Calculations on intermetallic LaScGa<sub>2</sub> (P4/mmm, No. 123) (+1% uniaxial deformation along [001]) with r2SCAN+SOC yield a calculated energy gap of 0.00 eV.